{"formula": "copper(I) sulfide", "sg": "Pn-3m", "xc": "WC", "ΔEf [eV atom⁻¹]": 0.10, "measured": "Cu2S (phase not stated): formation enthalpy -79.5 kJ/mol (298 K)"}
{"formula": "Pb2AsNbO6", "sg": "Pmm2", "xc": "MACE-MPA-0 (machine-learned potential)", "ΔEf [eV atom⁻¹]": -1.78}
{"formula": "ordered Hf0.5Ti0.5C", "sg": "C2/m", "case": "under biaxial strain of +2.4% in the (100) plane", "xc": "DFT-r2SCAN", "longest center-to-vertex distance in the C coordination polyhedron [Å]": 2.345, "out-of-plane strain ε⊥ for the (100) orientation [%]": -1.244}
{"formula": "cubic hafnium oxide", "sg": "Fm-3m", "xc": "DFT (LDA)", "calculated Eg [eV]": 3.80, "measured": "HfO2 (monoclinic, P21/c): band gap 6.0 eV (approximate)"}
{"formula": "samarium monosulfide", "sg": "Fm-3m", "case": "[110] axis strained uniaxially by +1%", "xc": "DFT-PBEsol", "density of states N(E) averaged over approximately EF ± 0.2 eV [states/eV per atom]": 4.028, "mean Fermi speed [10⁵ m/s]": 0.522, "DOS spin polarization near EF [%]": 95.71, "largest single-site spin moment (m_max) [μB]": 5.468, "total energy per atom referenced to zero strain [meV/atom]": 0.602, "σ_uniaxial (tensile > 0) [GPa]": 0.914}
{"formula": "α-cesium lead bromide", "case": "under biaxial strain of -1% in the (111) plane", "xc": "AM05", "total energy per atom referenced to zero strain [meV/atom]": 0.548, "average in-plane stress (tensile positive) [GPa]": -0.198}
{"formula": "ordered In0.5Ga0.5S", "case": "sheet, same cell size and shape as InGaSe2", "xc": "HSEsol", "calculated Eg [eV]": 2.10}
{"formula": "Pd", "sg": "Fm-3m", "xc": "DFT-PBEsol", "K0 [GPa]": 208, "measured": "bulk modulus 187 GPa (fcc, 298 K, annealed)"}
{"formula": "ordered InTe0.5Se0.5", "sg": "Cm", "case": "+1.12% [001]/[010] shear strain", "xc": "r2SCAN+D3(BJ)", "total energy per atom referenced to zero strain [meV/atom]": 0.280, "τ [GPa]": 0.240}
{"formula": "BiAlO3", "sg": "R3m", "case": "+1.5% biaxial strain parallel to (0001), zero out-of-plane strain", "xc": "revPBE", "directional harmonic mean hole mass ⟨1/mh*⟩⁻¹ [m_0]": 1.409}
{"formula": "LaYGa2O6", "sg": "P4/mmm", "xc": "DFT-PBE", "elastic constant C33 [GPa]": 312.4, "elastic constant C44 [GPa]": 94.32}
{"formula": "CuZnAlAs2", "sg": "Pmmm", "xc": "MACE-MPA-0 (machine-learned potential)", "ΔEf [eV atom⁻¹]": 0.15}
{"formula": "VMn5Co4", "sg": "P4/mmm", "xc": "revPBE", "remark": "doubtful", "net magnetization [μ_B/atom]": 1.62}
{"formula": "Ir2PtNiSi4", "sg": "Pm", "case": "under biaxial strain of -2% in the (100) plane", "xc": "DFT-PBEsol", "density of states N(E) averaged over approximately EF ± 0.2 eV [states/eV per atom]": 0.252, "total energy per atom referenced to zero strain [meV/atom]": 13.55, "average in-plane stress (tensile positive) [GPa]": -7.715}
{"formula": "ZrNbMo2Si4", "sg": "Pmmm", "xc": "PET-OMat-S (machine-learned potential)", "remark": "without LO-TO splitting", "highest phonon wavenumber at q = 0 (without LO–TO splitting) [cm-1]": 402}
{"formula": "AlNi2Cu2", "sg": "R-3m", "xc": "revPBE", "mean atomic volume [Å³/atom]": 12.2}
{"formula": "FeSbTe4", "sg": "P2/m", "case": "+3.6% shear strain between [010] and [001]", "xc": "DFT-PBE", "density of states N(E) averaged over approximately EF ± 0.2 eV [states/eV per atom]": 0.568}
{"formula": "ZrTi3O8", "sg": "C222", "case": "+2.4% biaxial strain in the (100) plane", "xc": "DFT-PBEsol", "mean atomic volume [Å³/atom]": 12.3}
{"formula": "Ge5Sn7", "sg": "P3m1", "xc": "DFT-PBE", "mean atomic volume [Å³/atom]": 31.3}
{"formula": "K2CdZnSb2", "sg": "P-6m2", "xc": "r2SCAN0", "calculated Eg [eV]": 1.63}
{"formula": "Mg2Br3I", "sg": "P3m1", "case": "-1.5% uniaxial strain along [11-20]", "xc": "PBE+D3(BJ)", "lattice parameter a [Å]": 3.900, "unit-cell edge length c [Å]": 12.82, "mass per unit volume [g/cc]": 4.123, "mean distance to the closest neighbouring atom [Å]": 2.708, "shortest I–neighbor distance in the first coordination shell [Å]": 2.849, "longest center-to-vertex distance in the I coordination polyhedron [Å]": 2.864}
{"formula": "MgAg2Al", "sg": "Fm-3m", "xc": "PET-OMAD-S (machine-learned potential)", "mean atomic volume [Å³/atom]": 16.6}
{"formula": "ordered Zr0.5Ti0.5SSe", "case": "sheet, in-plane uniaxial ε = +1%, ⊥ shortest lattice translation", "xc": "PBE+rVV10L", "WF [eV]": 5.47}
{"formula": "CdHgZnS3", "sg": "P3m1", "case": "under biaxial strain of -2% in the (0001) plane", "xc": "DFT-PBE", "mean atomic volume [Å³/atom]": 23.7}